hybrid DFT (HSE06) predicts that Cd at the Hf position in ordered Hf0.5Zr0.5O2 in P-1, no. 2 (an ordered alloy) (remark: the host's gap may be too narrow) has a transition level above valence band (0/-2) of 1.33 eV and a transition level below conduction band (0/-2) of 4.12 eV.
r2SCAN with HSE06 band edges gives N at an interstitial site in orthorhombic PbZrO3 (remark: a lower state may be missing; the host's gap is unsure; the guest may have taken a host atom's site) a transition level above valence band (-1/-3) of 2.41 eV and a transition level below conduction band (-1/-3) of 1.45 eV.
DFT (r2SCAN) gives F on O's site next to Hf on Al's site in theta-Al2O3 in C2/m (in its lowest form at each charge) (remark: not checked against measurements) a transition level above valence band (0/-1) of 4.48 eV, a pressure coefficient of the transition level's height above the valence band (0/-1) of 12 meV/GPa and a pressure coefficient of the transition level's depth below the conduction band (0/-1) of 32 meV/GPa.
r2SCAN with HSE06 band edges gives Si on O's site in rhombohedral BaTiO3 in R3m (remark: an unsure finite-size correction; the host's gap is unsure) a transition level above valence band (+6/+4) of 2.55 eV and a transition level below conduction band (+6/+4) of 1.41 eV.
hybrid DFT (HSE06) gives a S–vacancy defect pair (S_N–V_Al) in AlN (in its lowest form at each charge) (remark: not checked against measurements) a transition level above valence band (0/-1) of 2.05 eV, a pressure coefficient of the transition level's height above the valence band (0/-1) of 2 meV/GPa and a pressure coefficient of the transition level's depth below the conduction band (0/-1) of 42 meV/GPa.
G0W0@r2SCAN + r2SCAN relaxation energies predicts that Ag at an interstitial site in zircon (ZrSiO4) (remark: a lower state may be missing; less sure for a partly filled d or f shell; the carriers may be the host's own; the host's gap may be too narrow; not converged with the cell's size; not checked against measurements) has a transition level above valence band (+2/+1) of 1.35 eV and a transition level above valence band (+1/-1) of 5.63 eV.
hybrid DFT (HSE06) predicts that a N–N defect pair (N_C–N_i) in 4H-SiC (in its lowest form at each charge) (remark: the pair may not be bound; not checked against measurements) has a transition level above valence band (+2/+1) of 0.38 eV, a pressure coefficient of the transition level's height above the valence band (+2/+1) of 4 meV/GPa and a pressure coefficient of the transition level's depth below the conduction band (+2/+1) of -1 meV/GPa.
G0W0@r2SCAN + r2SCAN relaxation energies predicts that Si on La's site in rhombohedral LaAlO3 in R-3c (remark: r2SCAN misplaces the host's 4f levels; the host's gap may be too narrow; not converged with the cell's size; not checked against measurements) has a transition level above valence band (+1/-1) of 3.75 eV.
DD-r2SCAN gives a Cl–Mg defect pair (Cl_O–Mg_Ga) in beta-Ga2O3 in C2/m, no. 12 (in its lowest form at each charge) (remark: not checked against measurements) a transition level above valence band (+1/0) of 1.25 eV, a pressure coefficient of the transition level's height above the valence band (+1/0) of -10 meV/GPa and a pressure coefficient of the transition level's depth below the conduction band (+1/0) of 55 meV/GPa.
DFT (r2SCAN) predicts that Ba on Hf's site next to interstitial H in monoclinic HfO2 in P21/c (net spin 1 μB at charge 0 and 0 μB at charge -1, in a metastable form at charge -1) (remark: one charge is never the lowest (negative U); this method missed its lab check) has a transition level above valence band (0/-1) of 0.72 eV and a transition level below conduction band (0/-1) of 3.87 eV.
rev-vdW-DF2 gives Co_Mo with adjacent adsorbed H in monolayer 2H-MoS2 without substrate (remark: such values missed their lab check) a transition level above valence band (+2/+1) of -0.58 eV, a transition level below conduction band (+2/+1) of 2.31 eV, a transition level relative to the vacuum level (+2/+1) of -6.74 eV, a transition level above valence band (+1/0) of 0.37 eV, a transition level below conduction band (+1/0) of 1.36 eV and a transition level relative to the vacuum level (+1/0) of -5.79 eV.
DD-RSH-CAM predicts that Na on Nb's site in ferroelectric LiNbO3 in R3c (remark: not converged with the cell's size; the carriers may be the host's own; a charge may not be stable) has a transition level above valence band (+4/+3) of 1.80 eV.